Simulation summary

tetragonal V₂AlScO₈ in I-4m2 by AM05 → V/N 11.0 Å³ per atom